Simulation summary

Within RPBE//rev-vdW-DF2, the reaction Ru(cyclo[CH2CHCHCHCHCH])* → Ru* + cyclo[CH2CHCHCHCHCH]* on Ru(0001) precovered with 3.9 CO per nm² (supercell area of 1.02 nm²) (remark: the clean surface's value is doubtful; DFT didn't follow the whole path; it binds differently on the clean surface) is found to have an energy of the transition state less that on the clean surface, both relative to the gas of 0.63 eV.
Within r2SCAN+rVV10//rev-vdW-DF2, HCOOH* → HCOO* + H* on EtCp-precovered Mo(110) (2.3 EtCp/nm²) (supercell area of 1.75 nm²) (remark: the same calculation in rev-vdW-DF2 missed its lab check on clean surfaces' barriers; the clean surface's cell may differ in width) is found to have an energy of the transition state less that on the clean surface, both relative to the gas of 0.03 eV.
Within RPBE//rev-vdW-DF2, the reaction Ir(acac)3* → Ir(acac)2* + acac* on Ir(111) precovered with 11.2 Al per nm² (1.61 nm² cell, acac: acetylacetonate) (remark: the surface itself rearranges; the layer rearranges into a higher form than its reference, and a lower one may exist; the search may have missed a lower arrangement of the layer; the clean surface was searched harder than the layer; DFT didn't follow the whole path; the clean surface's value is doubtful; it binds differently on the clean surface) is found to have an energy of the transition state less that on the clean surface, both relative to the gas of -2.00 eV.
Within RPBE//rev-vdW-DF2, the reaction SiHCl3* → SiCl3* + H* on Co/Si-terminated CoSi(100) precovered with 1.9 (Cp) per nm² (1.56 nm² cell) (remark: it binds differently on the clean surface; the clean surface's cell may differ in width; the clean surface's value is doubtful) is found to have an energy of the transition state less that on the clean surface, both relative to the gas of 1.04 eV.
RhCl(CO)* dissociation into RhCl* and CO* on O-precovered Rh(211) (15.0 O/nm²) (supercell area of 1.07 nm²) was studied in rev-vdW-DF2 (remark: this method missed its lab check on clean surfaces' barriers; the search may have missed a lower arrangement of the layer; it binds differently on the clean surface), where its energy of the transition state less that on the clean surface, both relative to the gas equals 3.74 eV.
Within RPBE//rev-vdW-DF2, the step SiH2Cl2* → SiH2Cl* + Cl* on Si-precovered CsCl-type RuSi(110) (Ru/Si termination, 14.4 Si nm⁻²) (supercell area of 0.97 nm²) (remark: it binds differently on the clean surface) is found to have an energy of the transition state less that on the clean surface, both relative to the gas of 1.20 eV.
the reaction NiCp(NO)* → Ni(Cp)* + NO* on Al/Ni-terminated NiAl(110) precovered with 12.8 Al per nm² (supercell area of 0.94 nm²) was studied in r2SCAN+rVV10//rev-vdW-DF2 (remark: the same calculation in rev-vdW-DF2 missed its lab check on clean surfaces' barriers; the surface itself rearranges; it binds differently on the clean surface), where its energy of the transition state less that on the clean surface, both relative to the gas equals -0.78 eV.
Al(CH3)2Cl* dissociation to Al(CH3)2* + Cl* on the (110) face of Al-terminated Al3Ta carrying 8.6 CH3O per nm² (supercell area of 1.4 nm²) was studied in optB88-vdW//rev-vdW-DF2 (remark: the same calculation in rev-vdW-DF2 missed its lab check on clean surfaces' barriers; the layer has a lower arrangement that the search missed; the saddle has no imaginary mode on a rigid slab; the surface itself rearranges; the layer rearranges into a higher form than its reference, and a lower one may exist; it binds differently on the clean surface; the clean surface's value is doubtful), where its energy of the transition state less that on the clean surface, both relative to the gas equals 2.26 eV.